When a NbOClBr monolayer adopting the NbOI2 structure, bridging Cl and Br alternating, metals dimerized across Cl (PE phase, fixed FE cell) is calculated with PBEsol (remark: not checked against measurements), the E_rel (reference: polar structure) is 25.43 meV per 8-atom cell.

When the step RhCl3* → RhCl2* + Cl* on Cl-precovered RhAl(110) (Al/Rh termination, 5.9 Cl nm⁻²) (slab cell with a surface area of 1.01 nm²) is calculated with optB88-vdW//rev-vdW-DF2 (remark: the same calculation in rev-vdW-DF2 missed its lab check on clean surfaces' barriers; the saddle has no imaginary mode on a rigid slab; any barrier to entering the layer is left out), the transition-state energy referenced to the vapour-phase reactant is -3.11 eV.

We ran optB88-vdW//rev-vdW-DF2 on the surface reaction Al(CH3CH(CH2)CH3)(Cp)(ads) → Al(Cp)(ads) + CH3CH(CH2)CH3(ads) on RuAl(110) with Al/Ru termination (remark: the same calculation in rev-vdW-DF2 missed its lab check; an adsorbate's ring lies on the surface, and has nearly left its metal; the barrier may be far too high, as the top wasn't joined to the reactant; no saddle, as the path falls straight to the products) and found that its E_max(proposed path) − E(adsorbed reactant) is 0.84 eV.

We ran HSE06 ΔSCF on r2SCAN geometries on the nearest metal to an H on metal at an O vacancy holding one H (charge -1; with two electrons trapped on metals) in amorphous In-Ga-O with In:Ga = 1:1 (remark: not checked against measurements; a learned potential made the glass; without the cell's charged background, about 0.2 eV higher per unit of positive charge; most sites may ionize in a larger cell; some sites aren't minima in HSE06; most sites are probably less stable than at charge +1) and found that its In 3d BE shift vs. the defect-free film's In mean (average of 12 In sites) is -0.24 eV, its lowest In 3d binding energy shift among 12 In sites with respect to the In average in the defect-free film is -0.80 eV, its In 3d binding energy minus its mean over In atoms in the defect-free film, highest of 12 sites where the atom in question is In is 0.00 eV, its In 3d XPS binding energy shift from the indium average of the defect-free film, mean of the 9 sites coordinated to 4 O and 1 H is -0.21 eV and its In 3d XPS binding energy shift from the indium average of the defect-free film, mean of the 3 sites coordinated to 5 O and 1 H is -0.32 eV.

When the reaction O-H* + O-Al(OH)2* → (O)2Al(OH)* + H2O (condensation; following O-H* + AlMe3 → O-AlMe2* + CH4 and then O-AlMe2* + H2O → O-AlMe(OH)* + CH4 and then O-AlMe(OH)* + H2O → O-Al(OH)2* + CH4; the grafted Al is bonded to one O and one OH of the surface) on a-SiO2 (4.1 OH/nm²) (A_cell = 1.45 nm²) is calculated with transition-state theory on RPBE//r2SCAN+rVV10 (remark: not checked against measurements; one patch of a glass that a learned potential made; the products lie above the transition state), the lg(k/s⁻¹) for passage through the transition state at 100 °C is 5.3, the lg(k/s⁻¹) for passage through the transition state at 200 °C is 6.8, the lg(k/s⁻¹) for passage through the transition state at 300 °C is 7.8 and the lg(k/s⁻¹) for passage through the transition state at 400 °C is 8.5.

We ran PBE0-D3(BJ)//ωB97X-D3(BJ) on the gas-phase ligand-exchange reaction SiCl(CH3)3 + GeH4 → SiHCl(CH3)2 + GeH3CH3 (remark: not checked against measurements) and found that its activation enthalpy ΔH‡ at 298 K for the singlet pathway from isolated reactants is 299.2 kJ/mol.

We ran r2SCAN+rVV10 on an Al atom (in C6H19AlN3; bonded to 3 N, and to O of the surface) of reacted Al(NMe2)3 (turned into C6H19AlN3 (with H from the slab, on O)) on Si(100)-2×1 surface saturated with H–Si–Si–OH dimers, all oriented the same way within a row (θ = 0.85 nm⁻²) (remark: the surface is metastable, as it has a lower form; other products may be lower) and found that its shortest Al–N bond is 1.80 angstrom, its d_max(Al–N) is 2.01 angstrom, its length of the Al-O bond to the substrate is 1.72 angstrom and its height above the topmost non-hydrogen atom of the adsorbate-free surface is 1.5 angstrom.

When Al on Hf's site next to W on Hf's site in HfZrO4 (Pc) (polar orthorhombic phase, Hf and Zr in alternate (001) planes, charge 0, spin 1/2, about C1 symmetry, nucleus: Zr with 7 O at 2.01 to 2.35 Å, 3.46 Å from the atom with the most spin) is calculated with HSE06, the N↑ − N↓ in the atom's Voronoi cell is 0.003 electrons, the spin-up minus spin-down s occupation in the atom's PAW sphere is 0.002 electrons and the d-orbital spin population in the atom's PAW sphere is 0.002 electrons.

We ran r2SCAN+rVV10 on a C atom (in C2H3O2; bonded to 3 H and C) of reacted acetic acid (split into C2H3O2 (on Ti) and H (on O)) on bare r-TiO2(110) (rutile phase) (θ = 0.87 nm⁻²) (remark: other products may be lower) and found that its bond distance R(C–H) is 1.09 angstrom, its r(C-C) is 1.49 angstrom and its height above the topmost non-hydrogen atom of the adsorbate-free surface is 2.8 angstrom.

When the reaction Ru(cymene)(tmm)* → Ru(tmm)* + cymene* on Ru(0001) precovered with 10.1 H per nm² (1.59 nm² cell, cymene: p-cymene, tmm: trimethylenemethane) is calculated with harmonic transition-state theory on r2SCAN+rVV10//rev-vdW-DF2 (remark: the same calculation in rev-vdW-DF2 missed its lab check on clean surfaces' barriers; the search may have missed a lower arrangement of the layer; DFT didn't follow the whole path; may be too fast, as any rise to the separated fragments isn't counted), the log10(k_f/s⁻¹) at 200 °C is 3.1, the log10(k_f/s⁻¹) at 300 °C is 4.9 and the log10(k_f/s⁻¹) at 400 °C is 6.1.

When an ordered monolayer of the phosphonic acid C11H25O3P (R-PO(OH)2 → RPO3H* + ½ H2, R = undecyl) on bare Ta(110) substrate (surface density 3.72 molecules per nm², 2 in each cell) is calculated with rev-vdW-DF2 (remark: this kind of calculation missed its lab check; such changes were mostly too negative), the work function change upon coating is -2.36 eV.

When oxygen vacancy (V_O) in the vicinity of the HfSiO4/Si(001) interface (lower Si(001)/HfSiO4 interface (no. 2), 0.7 Å into the amorphous HfSiO4, site bonded to 2 Hf + 1 Si) is calculated with HSE06 (remark: one site in one model), the net magnetic moment (spin only) in charge state +1 is 1 μB, the shortest Hf-Hf distance across the vacancy in charge state +1 is 3.24 angstrom and the Hirshfeld spin moment of the Si atom carrying the most spin, charge state +1 is 0.44 μB.

When Mo(CH2CHCHCH2)2 + HI → MoH(CH2CHCHCH2)2I (gas phase, oxidative addition) is calculated with PW6B95-D3(BJ)//ωB97X-D3(BJ) (remark: the same calculation in ωB97M-V missed its lab check on activation energies), the TS enthalpy relative to isolated reactants (triplet surface, T = 298 K) is -11.7 kJ/mol.

We ran r2SCAN + one-dimensional multiphonon theory with HSE06 coupling on the point defect Rh(Ti) in tetragonal strontium titanium trioxide (I4/mcm, #140) (M_tot = 1 μ_B at q = 0, M_tot = 0 μ_B at q = -1) (remark: the carrier changes its orbital on the way; depends on the cell's size; may include a distortion of the host itself; such values missed their lab check badly, and real capture can be far faster) and found that its direct nonradiative multiphonon electron capture cross section at T = 300 K, initial charge state 0 is 8.9e-18 cm².

When the reaction Ni(Me-amd)2(g) + 4 Zn(C2H5)2(g) → Ni(s) + 4 Zn(g) + 10 C2H4(g) + 4 HCN(g) + 7 H2(g) (Me-amd: N,N'-dimethylacetamidinate) is calculated with RPBE//rev-vdW-DF2 (remark: this method missed its lab check, putting depositions too far uphill), the electronic energy change of the reaction, ΔE is 12.80 eV, the free energy change of the reaction at 200 °C, 1 bar of each gas is -2.04 eV, the free energy change of the reaction at 300 °C, 1 bar of each gas is -4.67 eV and the free energy change of the reaction at 400 °C, 1 bar of each gas is -7.30 eV.

We ran r²SCAN on Cd replacing Al at a mixed edge–screw threading dislocation with an a+c Burgers vector in aluminium nitride (P6_3mc, #186) (b = 1/3⟨11-23⟩, line direction [0001], slip plane (1-100), lowest-energy core found, one defect every 10.0 Å along the line) (remark: not checked against measurements) and found that its 0/-1 charge-state transition energy at the dislocation core, referenced to the bulk valence band edge is 1.43 eV and its Fermi level above the bulk VBM at which the defect in the bulk changes between charge states 0 and -1 is 0.66 eV.